Computed values

Formula, Symmetry, Method, Result
BiAgGe₂Se₆, "C2/c, No. 15", r2SCAN+rVV10, energy separation ΔE to the next valence band 0.21 eV
Mg2PdO4, Cmmm, hybrid DFT (HSE06), calculated bandgap energy 3.41 eV
MgZrPt6, P4/mmm, DFT (r2SCAN), real part of the dielectric function at 633 nm 8.6; ε_2 at 633 nm 29
AlMn₈Ta₃, "P3m1, No. 156", DFT (r2SCAN), electric field gradient V_zz at Al -0.78 ×10²¹ V/m²; Al-site field-gradient asymmetry parameter 0.96; Al NQCC (absolute value) 2.76 MHz; max. NQR freq. (Al) 0.735 MHz